Simulation summary

crystal & symmetry & case & theory & remark & result \\
\hline
In$_{3}$RhMg$_{2}$ & Pmma & neutral N interstitial (N$_{i}$), 24-atom supercell & AM05 & - & density of states within about 0.4 eV of the Fermi level 0.334 states/eV per atom \\
GeSi$_{7}$ & R-3m & As atom occupying a Si lattice site (AsSi) (next to 6 Si), on 1 of 28 sublattice sites & DFT (r2SCAN) & - & density of states within about 0.4 eV of the Fermi level 0.416 states/eV per atom \\
Pd$_{2}$Ta & Immm & As atom occupying a Pd lattice site (AsPd), on 1 of 18 sublattice sites & HISS & - & density of states within about 0.4 eV of the Fermi level 0.367 states/eV per atom \\
Pd$_{6}$LaTe$_{2}$ & Cm & neutral Pd-on-Te antisite (PdTe) (5-fold site), 36-atom supercell & DFT (PBEsol) & - & density of states within about 0.4 eV of the Fermi level 0.525 states/eV per atom \\
Zn$_{3}$Mg$_{4}$ & R-3 & - & EV93 & - & density of states within about 0.4 eV of the Fermi level 0.314 states/eV per atom \\
MnHgTe2 & R-3m & In substituting for Hg, 1 in 7 & DFT (r2SCAN) & doubtful: it relaxed to a cell whose proportions differ from the given one's by over 8% & density of states within about 0.4 eV of the Fermi level 0.443 states/eV per atom; spin polarisation near the Fermi level 31.04 %; net spin moment of the cell 27.03 μB; largest spin moment on one atom 4.171 μB \\
Ni$_{7}$Y$_{3}$Ge$_{4}$ & C2/m & - & DFT (r2SCAN) & - & density of states within about 0.4 eV of the Fermi level 0.660 states/eV per atom \\
NbTaN$_{2}$ & P-62m & - & MVS & - & density of states within about 0.4 eV of the Fermi level 0.043 states/eV per atom \\
B2 CuPd & Pm-3m & - & vdW-DF2 & - & density of states within about 0.4 eV of the Fermi level 1.127 states/eV per atom \\
Ir$_{7}$Zr & Fm-3m & neutral vacancy on the Ir sublattice (VIr) (next to 10 Ir and 2 Zr), 32-atom supercell & DFT (r2SCAN) & - & density of states within about 0.4 eV of the Fermi level 0.724 states/eV per atom \\
HfZrTa2Ge2 & I4mm & Nb substituting for Ta, 1 in 10 & DFT (r2SCAN) & - & density of states within about 0.4 eV of the Fermi level 0.445 states/eV per atom \\
Al$_{8}$NbHf$_{3}$ & Cm & - & WC & - & density of states within about 0.4 eV of the Fermi level 0.422 states/eV per atom \\
W$_{4}$NbTa$_{3}$ & Pmmm & neutral vacancy on the Ta sublattice (VTa) (site 2 of 2), 32-atom supercell & DFT (PBEsol) & - & density of states within about 0.4 eV of the Fermi level 0.775 states/eV per atom \\
La2Pd5Ge2 & P4/mmm & - & TASK & - & density of states within about 0.4 eV of the Fermi level 0.419 states/eV per atom \\
Ti$_{3}$Zr$_{5}$N$_{8}$ & P4/mmm & W atom occupying a Zr lattice site (WZr) (site 1 of 3), dopant: W, 20% & r2SCAN+SOC & - & density of states within about 0.4 eV of the Fermi level 0.396 states/eV per atom \\
Al$_{2}$CuNi & Cm & neutral vacancy on the Al sublattice (VAl) (next to 9 Al and 3 Ni), 36-atom supercell & HSE03 & - & density of states within about 0.4 eV of the Fermi level 0.391 states/eV per atom \\